Computed values

Compound	System	Method	Remark	log10 γ (γ = reaction probability per collision) at 250 °C
clean W(110) surface	reaction Mo(CO)6 → Mo(CO)5* + CO* at a full inhibitor layer of iodoethane (bound by EtI → C2H4* + I* + ½ H2; 2.7 per nm²), less one molecule per cell,, in-plane cell area 1.48 nm², pressure of the gas 10 Pa	transition-state theory on optB88-vdW//r²SCAN+rVV10	not checked against measurements; an upper limit; the inhibitors move aside, over an unknown barrier; the reference layer relaxed to a lower form; with estimated vibrations	0.0